## BeSnPAs in I2_12_12_1
PBEsol results
remark: doubtful
mean electronic relative permittivity: 12.44
long-wavelength refractive index (mean over directions): 3.527

## Cd2PbS2Se in P1
PBEsol results
remark: doubtful
mean electronic relative permittivity: 12.98
long-wavelength refractive index (mean over directions): 3.603

## ramsdellite TiO2, -1.2% biaxial strain in the (100) plane
r2SCAN+D3(BJ) results
mean electronic relative permittivity: 5.746
long-wavelength refractive index (mean over directions): 2.397
measured: unstrained TiO2 (phase not stated): refractive index = 2.49 (at 760 nm); unstrained TiO2 (rutile, P42/mnm): electronic permittivity = 7 (single crystal, direction not clearly stated)

## HfZrO4 in Pmmn, 2 + 2 superlattice
r2SCAN results
mean electronic relative permittivity: 4.901
long-wavelength refractive index (mean over directions): 2.214